First-principles data

With r2SCAN, harmonic, we obtain for Sc5Si4 in P41212 a top of the phonon spectrum by r2SCAN of 379 cm⁻¹, a lowest phonon among the waves that double the cell (negative if imaginary) by r2SCAN of 53 cm⁻¹, a ratio of the lowest phonon gap's upper edge to its lower (1 if there is no gap) by r2SCAN of 1.04 and a harmonic heat capacity per volume at 298 K by r2SCAN of 1.962 MJ/(m³·K).